At the MACE-MPA-0 (machine-learned potential) level, a substitutional Ir impurity at the Cu site in η-Ti₄Cu₂O (1 in 8) shows a substitutional energy of -1.6 eV.
At the PBEsol level, a substitutional Zr impurity at the Nb site in hafnium niobium carbide Hf₂NbC₃ [No. 164] (1 in 4) shows a density of states within about 0.4 eV of the Fermi energy of 0.232 states/eV per atom.
At the LDA level, the (111) surface of Ir₃Rh intermetallic [No. 221] (17.6 Å film) (remark: doubtful) shows a density of states within about 0.2 eV of the Fermi energy of 1.091 states/eV per atom.
At the optB88-vdW level, Si substituting for Ge in Hf3Ti2Ge3 [P63/mcm] (1 in 12) shows a density of states within about 0.4 eV of the Fermi energy of 0.555 states/eV per atom.